Simulation summary

tetragonal ordered Mg0.5Zn0.5Se in No. 115, chlorine interstitial, ordered alloy / r²SCAN+rVV10 (remark: the guest may have taken a host atom's site) / nearest-neighbor Cl-Mg distance (charge state +1) 2.48 Å